Calculated properties

Crystal; Space group; System; measured; Theory; Remark; Result
AgLiCdSiS4; I-4; -; -; DFT (PBEsol); -; "onset of the high-absorption region (α ≥ 10/μm) 3.023 eV; optical reflectivity at a wavelength of 589 nm 22.16 %; index of refraction n for 589 nm light 2.777; extinction coefficient at 589 nm 0.061; index of refraction n for 193 nm light 2.370; extinction coefficient at 193 nm 1.646"
Ga2AlIn3N6; P1; -; -; evGW@r2SCAN; -; "onset of the high-absorption region (α ≥ 10/μm) 3.026 eV; optical reflectivity at a wavelength of 589 nm 19.67 %; index of refraction n for 589 nm light 2.541; extinction coefficient at 589 nm 0.338; index of refraction n for 193 nm light 2.585; extinction coefficient at 193 nm 1.063"
LiNbO3-type MgTiO3; R3c; -; MgTiO3 (geikielite (hexagonal), R-3): refractive index = 2.19 (mean index); DFT (PBEsol); -; "onset of the high-absorption region (α ≥ 10/μm) 3.604 eV; optical reflectivity at a wavelength of 589 nm 18.36 %; index of refraction n for 589 nm light 2.500; extinction coefficient at 589 nm 0.000; index of refraction n for 193 nm light 2.312; extinction coefficient at 193 nm 1.024"
GaIn2N3; Cc; -; -; DFT (PBEsol); -; "onset of the high-absorption region (α ≥ 10/μm) 1.954 eV; optical reflectivity at a wavelength of 589 nm 22.13 %; index of refraction n for 589 nm light 2.665; extinction coefficient at 589 nm 0.508; index of refraction n for 193 nm light 2.115; extinction coefficient at 193 nm 1.422"
Sb2SSe2; C2/m; -; -; HSE06+D3(BJ); -; "onset of the high-absorption region (α ≥ 10/μm) 1.370 eV; optical reflectivity at a wavelength of 589 nm 54.27 %; index of refraction n for 589 nm light 5.619; extinction coefficient at 589 nm 2.312; index of refraction n for 193 nm light 0.874; extinction coefficient at 193 nm 1.609"
FrLi3S2; P-3m1; -; -; DFT (r2SCAN); -; "onset of the high-absorption region (α ≥ 10/μm) 3.843 eV; optical reflectivity at a wavelength of 589 nm 8.919 %; index of refraction n for 589 nm light 1.852; extinction coefficient at 589 nm 0.000; index of refraction n for 193 nm light 1.540; extinction coefficient at 193 nm 0.389"
Ca6SbP5; P31m; -; -; DFT (r2SCAN); -; "onset of the high-absorption region (α ≥ 10/μm) 2.069 eV; optical reflectivity at a wavelength of 589 nm 36.47 %; index of refraction n for 193 nm light 1.470; extinction coefficient at 193 nm 1.644"
CdAl4As4S; Cm; -; -; r2SCAN0; -; "onset of the high-absorption region (α ≥ 10/μm) 4.321 eV; optical reflectivity at a wavelength of 589 nm 21.00 %; index of refraction n for 589 nm light 2.691; extinction coefficient at 589 nm 0.000; index of refraction n for 193 nm light 2.662; extinction coefficient at 193 nm 2.975"
Sc2SbAsO8; P-1; -; -; M06-HF; -; "onset of the high-absorption region (α ≥ 10/μm) 12.81 eV; optical reflectivity at a wavelength of 589 nm 5.790 %; index of refraction n for 589 nm light 1.634; extinction coefficient at 589 nm 0.000; index of refraction n for 193 nm light 1.694; extinction coefficient at 193 nm 0.000"
Cd2Zn2Hg2S3Se3; Cm; -; -; DFT (r2SCAN); -; "onset of the high-absorption region (α ≥ 10/μm) 2.438 eV; optical reflectivity at a wavelength of 589 nm 22.92 %; index of refraction n for 589 nm light 2.797; extinction coefficient at 589 nm 0.314; index of refraction n for 193 nm light 1.966; extinction coefficient at 193 nm 1.946"
Ga5AlN5As; P3; -; -; DFT (PBEsol); -; "onset of the high-absorption region (α ≥ 10/μm) 3.176 eV; optical reflectivity at a wavelength of 589 nm 24.31 %; index of refraction n for 589 nm light 2.940; extinction coefficient at 589 nm 0.115; index of refraction n for 193 nm light 2.401; extinction coefficient at 193 nm 1.805"
Al3GaTeSeS2; Cm; -; -; r2SCAN+D3(BJ); -; "onset of the high-absorption region (α ≥ 10/μm) 2.983 eV; optical reflectivity at a wavelength of 589 nm 23.54 %; index of refraction n for 589 nm light 2.884; extinction coefficient at 589 nm 0.027; index of refraction n for 193 nm light 2.094; extinction coefficient at 193 nm 2.441"
2H-SiC; P63mc; O substituting for C, 1 in 18; -; DFT (r2SCAN); -; "onset of the high-absorption region (α ≥ 10/μm) 1.223 eV; optical reflectivity at a wavelength of 589 nm 18.59 %; index of refraction n for 589 nm light 2.472; extinction coefficient at 589 nm 0.302; index of refraction n for 193 nm light 3.698; extinction coefficient at 193 nm 1.410"
Al5Ga3Ge4O20; P1; -; -; DFT (PBEsol); doubtful; onset of the high-absorption region (α ≥ 10/μm) 4.902 eV
Na3PS4; Pmn21; -; -; DFT (r2SCAN); -; "onset of the high-absorption region (α ≥ 10/μm) 4.400 eV; optical reflectivity at a wavelength of 589 nm 10.98 %; index of refraction n for 589 nm light 1.991; extinction coefficient at 589 nm 0.000; extinction coefficient at 193 nm 1.063"
antifluorite Mg2Si; -; -; refractive index = 3.65; MS-PBEl; -; "onset of the high-absorption region (α ≥ 10/μm) 2.353 eV; optical reflectivity at a wavelength of 589 nm 44.86 %; index of refraction n for 589 nm light 5.057; extinction coefficient at 589 nm 0.040; extinction coefficient at 193 nm 2.143"